First-principles data

1. VCr₂ in No. 139: PET-OMat-S (machine-learned potential) formation energy from the elements -0.1 eV/atom
2. Sr2Ca2NiCo3 in Pm, 2 + 2 superlattice: PBEsol mass density 4.453 g/cc, mean NN distance 2.551 angstrom, a-axis lattice constant 7.987 angstrom, lattice parameter b 4.413 angstrom, lattice constant c 10.39 angstrom, angle between the a and c axes of the conventional cell 90.11 deg
3. NbP₂ in No. 12: r2SCAN formation energy from the elements -0.8 eV/atom
4. TaNbS₄ in No. 164, 2 + 2 superlattice: LDA V/N 18 Å3/atom
5. BaSrCaSnO in No. 25, 2 + 2 superlattice: MACE-MPA-0+D3(BJ) (machine-learned potential) V/N 27 Å3/atom
6. MoPd₂ in No. 139: SG4 V/N 15 Å3/atom
7. IrPtSi₂ in No. 26, 1 + 1 superlattice: PBEsol V/N 14 Å3/atom
8. Rh₃Ir in No. 139: r2SCAN V/N 14 Å3/atom